| Formula | System | Functional | Remark | Initial-state N 1s BE shift due to the defect for the atom with the higher of 2 distinct values 3.1 Å from its center [eV] | Initial-state Si 2p XPS shift produced by the defect at a single atomic site 3.1 Å from its center [eV] | Initial-state N 1s XPS shift produced by the defect at a single atomic site 3.2 Å from its center [eV] | Initial-state N 1s XPS shift produced by the defect at a single atomic site 3.3 Å from its center [eV] |
|---|---|---|---|---|---|---|---|
| Si3N4 on polar GaN surfaces | N vacancy (charge +1; 5.3 Å into the amorphous Si3N4 from the interface at the N face (000-1) of GaN; nearest its centre are Si at 1.4 Å, Si at 2.0 Å and N at 2.3 Å) in a stack | PBEsol on HSE06 geometries | atoms' shifts narrowly missed their lab check; one small model of the interface; includes a wider rearrangement of the stack; atoms move off their sites; a bond of the stack has broken | 0.25 | -0.17 | 1.83 | -1.84 |